r2SCAN with spin–orbit coupling predicts that AuFr2As (Cmcm) has a VB spin splitting of 0.00 meV, a valence-band spin-splitting coefficient α of 0.00 eV Å, a spin splitting ΔCB of 0.00 meV and a SOC-induced spin-splitting parameter α (conduction band) of 0.00 eV Å.
r2SCAN with spin–orbit coupling predicts that ZnCs6S4 (P63mc) has a VB spin splitting of 0.00 meV and a spin splitting ΔCB of 0.00 meV.
r2SCAN with spin–orbit coupling predicts that ZrBaF6 (P21/c) has a VB spin splitting of 0.00 meV, a valence-band spin-splitting coefficient α of 0.00 eV Å, a spin splitting ΔCB of 0.00 meV and a SOC-induced spin-splitting parameter α (conduction band) of 0.00 eV Å.
r2SCAN with spin–orbit coupling predicts that VLi2NaSe4 (I-42m) has a VB spin splitting of 0.00 meV, a valence-band spin-splitting coefficient α of 0.06 eV Å and a spin splitting ΔCB of 0.00 meV.
r2SCAN with spin–orbit coupling gives MgPbTl2O6 (R3) a VB spin splitting of 59 meV, a spin splitting ΔCB of 0.00 meV and a SOC-induced spin-splitting parameter α (conduction band) of 0.07 eV Å.
r2SCAN with spin–orbit coupling predicts that C9H24Al2N2 (P2/c) has a VB spin splitting of 0.00 meV, a valence-band spin-splitting coefficient α of 0.00 eV Å, a spin splitting ΔCB of 0.00 meV and a SOC-induced spin-splitting parameter α (conduction band) of 0.00 eV Å.
r2SCAN with spin–orbit coupling gives NbScLaNaO6 (C2/m) a VB spin splitting of 0.00 meV, a valence-band spin-splitting coefficient α of 0.00 eV Å, a spin splitting ΔCB of 0.00 meV and a SOC-induced spin-splitting parameter α (conduction band) of 0.00 eV Å.
r2SCAN with spin–orbit coupling predicts that PdBiAgSe3 (P212121) has a VB spin splitting of 27 meV and a spin splitting ΔCB of 110 meV.
r2SCAN with spin–orbit coupling predicts that BiTa3P6O24 (R3) has a VB spin splitting of 0.00 meV, a spin splitting ΔCB of 7 meV and a SOC-induced spin-splitting parameter α (conduction band) of 0.05 eV Å.
r2SCAN with spin–orbit coupling predicts that C6H8CdN10O4 (C2/c) has a VB spin splitting of 0.00 meV, a valence-band spin-splitting coefficient α of 0.00 eV Å, a spin splitting ΔCB of 0.00 meV and a SOC-induced spin-splitting parameter α (conduction band) of 0.00 eV Å.
r2SCAN with spin–orbit coupling gives C14H4Cl2N2O6 (P21/c) a VB spin splitting of 0.00 meV, a valence-band spin-splitting coefficient α of 0.00 eV Å, a spin splitting ΔCB of 0.00 meV and a SOC-induced spin-splitting parameter α (conduction band) of 0.00 eV Å.
r2SCAN with spin–orbit coupling predicts that NbLiAs2O6 (C2) has a VB spin splitting of 14 meV, a spin splitting ΔCB of 7 meV and a SOC-induced spin-splitting parameter α (conduction band) of 0.09 eV Å.
r2SCAN with spin–orbit coupling predicts that TiAg4Se4 (I-42m) has a VB spin splitting of 26 meV, a valence-band spin-splitting coefficient α of 0.44 eV Å and a spin splitting ΔCB of 1 meV.
r2SCAN with spin–orbit coupling predicts that CePbTeO6 (P-31c) has a VB spin splitting of 0.00 meV, a valence-band spin-splitting coefficient α of 0.00 eV Å, a spin splitting ΔCB of 0.00 meV and a SOC-induced spin-splitting parameter α (conduction band) of 0.00 eV Å.
r2SCAN with spin–orbit coupling predicts that InBi2LiO6 (R3) has a VB spin splitting of 7 meV, a spin splitting ΔCB of 12 meV and a SOC-induced spin-splitting parameter α (conduction band) of 0.14 eV Å.
r2SCAN with spin–orbit coupling predicts that C6H22N4O16P4Zn4 (P-1) has a VB spin splitting of 0.00 meV, a valence-band spin-splitting coefficient α of 0.00 eV Å, a spin splitting ΔCB of 0.00 meV and a SOC-induced spin-splitting parameter α (conduction band) of 0.00 eV Å.